{"compound": "Ti3B4", "space_group": "Immm", "system": "dilute Al impurity", "method": "r2SCAN", "dissolution energy of aluminum [eV]": 1.55, "aluminum solution energy E_sol at saturation [eV]": 2.18, "misfit volume of Al [Å3]": -1.5}
{"compound": "NiPdSi2", "space_group": "Pmc21", "system": "dilute Al impurity", "method": "r2SCAN", "dissolution energy of aluminum [eV]": -0.59, "aluminum solution energy E_sol at saturation [eV]": 0.28, "misfit volume of Al [Å3]": 1.2}
{"compound": "Zr4N", "space_group": "Cmce", "system": "dilute Al impurity", "method": "r2SCAN", "dissolution energy of aluminum [eV]": 0.33, "aluminum solution energy E_sol at saturation [eV]": 1.66, "misfit volume of Al [Å3]": -6.9}
{"compound": "Fe2Si3", "space_group": "P-3m1", "system": "dilute Al impurity", "method": "r2SCAN", "dissolution energy of aluminum [eV]": -0.36, "aluminum solution energy E_sol at saturation [eV]": 0.26, "misfit volume of Al [Å3]": 3.2}
{"compound": "Hf3BN2", "space_group": "Immm", "system": "dilute Al impurity", "method": "r2SCAN", "dissolution energy of aluminum [eV]": 2.40, "aluminum solution energy E_sol at saturation [eV]": 3.12, "misfit volume of Al [Å3]": -3.2}
{"compound": "FeGe", "space_group": "C2/m", "system": "dilute Al solute", "method": "r2SCAN", "dissolution energy of aluminum [eV]": -0.56, "aluminum solution energy E_sol at saturation [eV]": -0.08, "misfit volume of Al [Å3]": -1.1}
{"compound": "HfGe", "space_group": "Pnma", "system": "dilute Al impurity", "method": "r2SCAN", "dissolution energy of aluminum [eV]": 0.09, "aluminum solution energy E_sol at saturation [eV]": 0.44, "misfit volume of Al [Å3]": 0.8}
{"compound": "epsilon-CoSi", "system": "dilute Al impurity", "method": "r2SCAN", "dissolution energy of aluminum [eV]": -0.91, "aluminum solution energy E_sol at saturation [eV]": 0.20, "misfit volume of Al [Å3]": 2.3}
{"compound": "CoGe2", "space_group": "Cmce", "system": "dilute Al impurity", "method": "r2SCAN", "dissolution energy of aluminum [eV]": -0.75, "aluminum solution energy E_sol at saturation [eV]": 0.12, "misfit volume of Al [Å3]": -1.0}
{"compound": "Ti6C5", "space_group": "C2/m", "system": "dilute Al impurity", "method": "r2SCAN", "dissolution energy of aluminum [eV]": 1.44, "aluminum solution energy E_sol at saturation [eV]": 1.81, "misfit volume of Al [Å3]": -0.8}
{"compound": "V2FeB2", "space_group": "P4/mbm", "system": "dilute Al impurity", "method": "r2SCAN", "dissolution energy of aluminum [eV]": 0.17, "aluminum solution energy E_sol at saturation [eV]": 1.00, "misfit volume of Al [Å3]": 2.5}
{"compound": "MnP-type PdSi", "system": "dilute Al impurity", "method": "r2SCAN", "dissolution energy of aluminum [eV]": -0.78, "aluminum solution energy E_sol at saturation [eV]": 0.05, "misfit volume of Al [Å3]": 0.5}